Simulation summary

Within r2SCAN+rVV10//rev-vdW-DF2, the elementary step CH₂NH* + * → CHNH* + H* on Al₃Ta(110) with Al termination (remark: not checked against measurements) is found to have a reaction energy (each species adsorbed separately) of 0.73 eV.
Within harmonic transition-state theory on RPBE//rev-vdW-DF2, the dissociation of adsorbed HCl into adsorbed Cl and H on Ru(0001) (remark: no saddle was found on the path) is found to have a log10 of the backward rate constant in s⁻¹ (300 °C, per site at unit coverages) of -1.0 and a log10 of the reaction probability per collision from the gas (300 °C) of -2.3.
Within r²SCAN, an O atom (of a hydroxyl; neighbours Ga at 1.91 Å (which has 4 O), Zn at 1.92 Å (4 O); H at 0.988 Å; 0.99 Å from the defect) at interstitial H (charge +1; as a hydroxyl; nearest metals Zn at 2.2 Å, Ga at 2.5 Å, Ga at 2.8 Å, Zn at 2.8 Å and In at 3.0 Å) in amorphous phase of In-Ga-Zn-O with 3:1:2 cation stoichiometry (remark: such values missed their lab check; a learned potential made the glass) is found to have a quadrupole coupling C_Q of ¹⁷O of -5.32 MHz and a field-gradient asymmetry η of 0.32.
Within ωB97M-V/SMD//B3LYP-D4, the intermediate in the aqueous cleavage of the Si-O bond of Si(OH)3-OHf(OH)3 (a cluster model of a silicate of Hf) by HF2⁻ (3 further explicit waters, etchant at 1 mol/L, associative path; at this point: adduct) is found to have a Si-O Wiberg bond order (bond to the leaving group) of 0.41, an intrinsic atomic orbital charge on the central Si of 1.90 e, an intrinsic atomic orbital charge on the leaving O of -0.82 e and a Si-F Wiberg bond order (new bond) of 0.49.
SiH₂CH₂CHCH₂* → SiHCH₂CHCH₂* + H* on Co/Si-terminated CoSi₂(110) was studied in harmonic transition-state theory on RPBE//rev-vdW-DF2 (remark: the surface itself rearranges), where its log10 of the backward rate constant in s⁻¹ (300 °C, per site at unit coverages) equals 9.8.
the gas-phase dissociation Se(NH2)(OiPr)⁺ → Se(OiPr)⁺ + NH2 was studied in ωB97M-V//ωB97X-D3(BJ) (remark: not checked against measurements; the ion is at best metastable), where its dissociation energy at 0 K equals 3.01 eV.
The reaction Si2H6(g) → Si2H5* + H* (dissociative adsorption) at the two atoms of one dimer (bare Si and bare Si) on clean Si(001)-2×1 with −3.0% in-plane biaxial strain (A = 2.22 nm² per surface cell) was studied in transition-state theory on rev-vdW-DF2//r2SCAN+rVV10 (remark: r2SCAN+rVV10 missed its lab check on barriers), where its log10 of the rate of crossing the barrier in s⁻¹ (from the gas at 1 Torr, per free site, 400 °C) equals 3.0, its log10 of the rate of crossing the barrier in s⁻¹ (from the gas at 1 Torr, per free site, 600 °C) equals 2.5, its log10 of the rate of crossing the barrier in s⁻¹ (from the gas at 1 Torr, per free site, 800 °C) equals 2.3, its log10 of the rate of crossing the barrier in s⁻¹ (from the gas at 1 Torr, per free site, 1000 °C) equals 2.2, its log10 of the rate constant of crossing the barrier in s⁻¹ (from the adsorbed state, 400 °C) equals 9.5 and its log10 of the rate constant of crossing the barrier in s⁻¹ (from the adsorbed state, 600 °C) equals 9.9.
the reaction Ni(acac)2* → Ni(CH3C(O)CC(CH3)O)(acac)* + H* on Al/Ni-terminated NiAl(110) precovered with 7.3 CH3 per nm² (1.64 nm² cell, acac: acetylacetonate) was studied in harmonic transition-state theory on rev-vdW-DF2 (remark: this method missed its lab check on clean surfaces' barriers; may be too fast, as any rise to the separated fragments isn't counted), where its log10 of the forward rate constant in s⁻¹ (200 °C) equals -9.8, its log10 of the forward rate constant in s⁻¹ (300 °C) equals -6.2, its log10 of the forward rate constant in s⁻¹ (400 °C) equals -3.6 and its log10 of the reaction probability per collision from the gas (300 °C, if the layer doesn't block it) equals -17.5.